Computed values

Q: What does r2SCAN+U+rVV10 give for rhombohedral K₆Li₂MnW₆O₂₄·12H₂O (R3̄m)?
A: The bulk modulus is 41 GPa.

Task: estimate the DFT-r2SCAN result for stannite CuZn₂InS₄.
Answer: bulk modulus 76 GPa

Q: What does DFT-r2SCAN give for Ti4ZnN2 (Cmcm)?
A: The bulk modulus is 193 GPa.

Q: What does r2SCAN+rVV10 give for tetragonal Li₂BaGeSe₄ (I4̄2m)?
A: The bulk modulus is 38 GPa.

Q: What does DFT-r2SCAN give for cubic NbPt₆Ga (Fm3̄m)?
A: The bulk modulus is 256 GPa.

Task: estimate the r2SCAN+U+rVV10 result for tetragonal PbCeV₂O₈ (I4̄m2).
Answer: bulk modulus 118 GPa

Task: estimate the DFT-r2SCAN result for tetragonal La₂Co₂O₃Se₂ (I4/mmm).
Answer: bulk modulus 89 GPa

Q: What does DFT-r2SCAN give for cubic Ti₃Zn₃C (Fd3̄m)?
A: The bulk modulus is 141 GPa.

Q: What does r2SCAN+U+rVV10 give for Mg2VO3 (P-3m1)?
A: The bulk modulus is 176 GPa.

Q: What does r2SCAN+U give for tetragonal Rb₂NiO₂ (I4/mmm)?
A: The bulk modulus is 30 GPa.

Q: What does DFT-r2SCAN give for tetragonal TiPd (P4/nmm) (without spin polarization)?
A: The bulk modulus is 154 GPa.

In the lab, GeO2 (P3121) shows a bulk modulus of 39.1 GPa (quartz structure, isothermal, neutron diffraction compression).
Task: estimate the DFT-r2SCAN result for α-quartz germania (P3₁21).
Answer: bulk modulus 41 GPa